When the bond scission of adsorbed SiH₃OCH(CH₃)₂ that gives CH₃CH(CH₃)O* and SiH₃* on Si-terminated C54-type TiSi₂(111) is calculated with harmonic transition-state theory on RPBE//rev-vdW-DF2 (remark: a lower path, on which other bonds change too, may exist; the barrier may be too low, as DFT didn't follow the whole path; DFT didn't follow the whole path), the log10 of the backward rate constant in s⁻¹ (300 °C, per site at unit coverages) is 1.6 and the log10 of the reaction probability per collision from the gas (300 °C) is -17.7. When a Cl atom (bonded to Hf; one of 2 alike) of intact adsorbed HfCl4 on bare CoSi₂(111) slab whose topmost trilayer is Si–Co–Si (coverage 0.91 per nm²) is calculated with r²SCAN+rVV10 (remark: at best metastable, as a reacted form is lower), the bond length Cl-Hf is 2.34 Å and the height above the adsorbate-free surface's top heavy atom is 3.2 Å. When Co diffusion via vacancies in Ru (P6₃/mmc) (on Ru's site, paired with a vacancy of Ru) is calculated with optB86b-vdW on r²SCAN geometries (remark: not checked against measurements), the migration barrier (in all three dimensions) is 2.03 eV, the top of the highest hop in which the guest moves (above the lowest guest-vacancy pair) is 1.79 eV and the solute-vacancy binding energy (positive if they attract) is 0.11 eV. When the reaction O-H* + HfCl4 → O-HfCl3* + HCl at a full inhibitor layer of (dimethylamino)trimethylsilane (bound by SiMe3(NMe2) + H* → SiC3H9* + C2H7N; 2.8 per nm²), less one molecule per cell, on amorphous SiO₂ surface with an OH density of 4.1 nm⁻² (1.45 nm² cell) is calculated with optB88-vdW//r²SCAN+rVV10 (remark: not checked against measurements; one patch of a glass that a learned potential made; the slab has a lower form), the transition-state energy (relative to the separated reactants) is -0.33 eV, the activation barrier (from the adsorbed state) is 0.62 eV, the shift of the transition-state energy by the inhibitor (inhibited less uninhibited surface, each at its best site) is 0.36 eV, the reaction energy (from the separated reactants to the adsorbed products) is -0.64 eV and the reaction energy (from the separated reactants to the separated products) is -0.18 eV.